According to transition-state theory on r²SCAN+rVV10, the reaction HfCp(NMe2)3 → C11H22HfN3* + H* (by C-H scission; HfCp(NMe2)3 = (cyclopentadienyl)tris(dimethylamido)hafnium) at a full inhibitor layer of CF3COOH (bound by CF3COOH → C2O2F3* + ½ H2; 6.1 per nm²), less one molecule per cell, on bare Cu(111) (1.48 nm² cell, gas at 10 Pa) (remark: not checked against measurements; an unconfirmed saddle; the inhibitors move aside, over an unknown barrier; with estimated vibrations) has a log10 of the probability of reaction per gas-surface collision at 250 °C of -5.2.
According to r²SCAN+rVV10, the etch step (*Si)SiF3 + HF(g) + HF(g) → *SiH + HF(g) + SiF4(g) (HF breaking the last Si-Si back bond, with a second HF as the proton's relay; once the site has reacted with 2 HF) on Si(100)-(2×1) passivated with one H per dimer atom (two per dimer) (surface unit cell of 1.18 nm²) (remark: not checked against measurements) has a total co-adsorption energy of the two molecules in the initial state, negative for binding of -0.73 eV, an E_rxn, isolated reactants to isolated products of -1.50 eV, an energy of the adsorbed product state with respect to the separated reactants of -2.04 eV and a desorption energy of the two gaseous products together of 0.54 eV.
At the CCSD(T)//ωB97X-D3(BJ) level, the gas-phase dissociative ionization e⁻ + AlH3(NCMe) → AlH2(NCMe)⁺ + H + 2 e⁻ (NCMe: acetonitrile) (remark: not checked against measurements) shows a 0 K thermochemical limit for the reaction of 8.87 eV.
According to ωB97M-V/SMD//B3LYP-D4, the aqueous cleavage of the Si-Si bond of SiF3-SiH3 (a cluster model of silicon) by OH⁻ (3 further explicit waters, etchant at 1 mol/L, associative path) (remark: this method missed its lab check) has an E_el(reactant complex) − E_el(separated reactants) of -22.0 kJ/mol, an electronic energy of intermediate 1 (adduct) referenced to the infinitely separated reactants of -46.8 kJ/mol, a ΔE_elec of transition state TS2 (2-fold H transfer) vs. separated reactants of -46.4 kJ/mol, a ΔE_elec of INT2 (adduct) vs. separated reactants of -146.0 kJ/mol, an electronic energy of the third transition state relative to the separated reactants (Si-Si breaks) of -66.4 kJ/mol and an electronic energy of the third intermediate relative to the separated reactants (with the bond broken and a new group on the center) of -76.9 kJ/mol.
At the transition-state theory on optB88-vdW//r²SCAN+rVV10 level, tricarbonyl(cycloheptatriene)molybdenum adsorbed on a full inhibitor layer of acetylacetone (enol) (bound by Hacac + OH* → C5H7O2* + H2O; 3.6 per nm²) on a-Al2O3 with a surface OH coverage of 7.2 per nm² (1.11 nm² surface unit cell, gas-phase pressure of 10 Pa) (remark: not checked against measurements; one patch of a glass that a learned potential made; the slab has a lower form; with estimated vibrations) shows a log10 of the equilibrium site occupancy (fraction of sites) by the intact molecule at 250 °C, neglecting reactions of -6.7.
According to PBE0-D3(BJ)/SMD//B3LYP-D4, Si–N bond cleavage in Si(OH)3-N(CH3)2 (a cluster model of SiCN) by HF in aqueous solution (microsolvated by 3 extra waters, 1 mol/L etchant, associative route) (remark: this method missed its lab check) has a Gibbs free energy of the reactant complex relative to the separated reactants at 25 °C of -20.2 kJ/mol, a ΔG of TS1 for Si-F bond formation at 25 °C with respect to the separate reactants of -0.2 kJ/mol, a free energy of the adduct intermediate relative to the isolated reactants at 25 °C of -47.1 kJ/mol, a G_rel of transition state 2 (H transfer and Si–N bond rupture, 25 °C, zero at the isolated reactants) of -31.1 kJ/mol and a Gibbs free energy of the product complex relative to the separated reactants at 25 °C of -77.7 kJ/mol.
At the B2GP-PLYP-D3(BJ)//ωB97X-D3(BJ) level, the gas-phase dissociative ionization e⁻ + SiFBr3 → SiFBr2 + Br⁺ + 2 e⁻ (remark: not checked against measurements) shows a 0 K thermochemical limit for the reaction of 15.54 eV.
At the r²SCAN on r²SCAN+rVV10 geometries level, a C atom (bonded to 3 H and Si; one of 3 alike) of intact adsorbed SiMe3(NMe2) on TaN(100) (cubic, clean, distorted) (0.65 nm⁻² coverage) (remark: the thin slab distorts; the surface is metastable, as it has a lower form; at best metastable, as a reacted form is lower; the hole is probably overscreened in this small cell) shows a QTAIM charge of C in the presence of the core hole, including the hole's charge of -1.45 e and an extra electrons in the adsorbate's Bader volumes with the core hole relative to the ground state (overestimate of charge transfer) of 0.50.
At the ωB97M-V//ωB97X-D3(BJ) level, the gas-phase ion-pair dissociation e⁻ + WF2 → WF⁺ + F⁻ + e⁻ (remark: not checked against measurements; a ground state's spin is unsure) shows a 0 K thermochemical limit for the reaction of 11.24 eV.
According to ωB97M-V/SMD//B3LYP-D4, H3PO4-assisted hydrolysis of the Si–O bond in Si(CH3)(OH)2-OSiH3 (a low-k organosilicate cluster model) in aqueous solution (microsolvated by 3 extra waters, 1 mol/L etchant, associative route) (remark: this method missed its lab check) has a gas-phase electronic contribution to the activation free energy at 25 °C of 42.5 kJ/mol, a continuum solvation component of the Gibbs free energy barrier at 25 °C of -1.6 kJ/mol, a ΔZPVE term in ΔG‡ (25 °C) of 0.4 kJ/mol, a thermal enthalpy correction to ΔG‡ (excluding ZPE) at 25 °C of 0.4 kJ/mol and a −TΔS‡ at 25 °C of 52.5 kJ/mol.
At the HSE06 on r²SCAN geometries level, an O atom (bonded to 1 In, 1 Ga and 2 Zn; 3.68 Å from the defect) at an O vacancy (charge +2; the missing O was bonded to 1 In, 1 Ga and 2 Zn; nearest metals Zn at 1.8 Å, Zn at 1.8 Å, Ga at 2.7 Å, In at 3.0 Å and Zn at 3.0 Å) in amorphous InGaZnO4 (cooled at 3 K/ps) (remark: such values missed their lab check; a learned potential made the glass; includes a lasting rearrangement of the glass) shows a ¹⁷O QCC (C_Q) of -3.76 MHz.
According to B2GP-PLYP-D3(BJ)//ωB97X-D3(BJ), the RuF3 + O⁻ channel of DEA to gaseous RuOF3 (remark: not checked against measurements) has a 0 K thermochemical limit for the reaction of 2.89 eV.
At the rev-vdW-DF2 level, the reaction SiBr2Cl* → SiBrCl* + Br* on Si-terminated Mo3Si(110) shows a Si-Br bond length in the transition state (breaking bond) of 3.11 Å, an absolute value of the transition-state imaginary frequency, frozen slab of 75 cm^-1, a net adsorbate charge at the transition state from Bader analysis of -0.57 e and a zero-point energy contribution to the forward activation barrier of -0.01 eV.
According to DFT-HSE06, the v_Hf-H_i associate in hafnon (HfSiO4) (global-minimum configuration found for each charge state) (remark: not checked against measurements) has a lowest of the three principal elastic dipole components, charge -1, Fermi level pinned to the VBM (positive = lattice dilation) of -0.5 eV, a second-largest principal value of the elastic dipole tensor P_ij at q = -1 with the Fermi level at the valence band edge (positive sign for expansion) of 10.6 eV and a maximum principal elastic dipole, charge -1, E_F − E_VBM = 0 (positive for expansion) of 14.9 eV.
According to rev-vdW-DF2, the reaction Ni(Me-amd)* + H* → Ni* + HMe-amd* on Ni/Si-terminated NiSi(111) (HMe-amd: N,N'-dimethylacetamidine, Me-amd: N,N'-dimethylacetamidinate) (remark: this method missed its lab check; the saddle is only one stage's, and another may be higher; DFT didn't follow the whole path) has a transition-state energy relative to the separately adsorbed reactants of 1.49 eV.
According to HSE06 on r²SCAN geometries, an In atom (neighbours O at 2.10, 2.15, 2.16, 2.21, 2.24 and 2.28 Å; nearest metal Ga at 2.99 Å; 3.65 Å from the defect) at an O vacancy (charge +1; the missing O was bonded to 1 In, 1 Ga and 1 Zn; nearest metals Zn at 2.1 Å, In at 2.4 Å, Ga at 2.4 Å, Ga at 2.6 Å and Zn at 3.2 Å) in amorphous oxide with a metal composition of In:Ga:Zn = 3:2:1 (remark: a learned potential made the glass; this form is never the stable one in HSE06) has an atomic s spin population ρ_s in the PAW sphere of 0.002 electrons, a p spin population ρ_p inside the atom's PAW sphere of 0.001 electrons and a d component of the site-projected spin magnetisation (PAW sphere) of 0.000 electrons.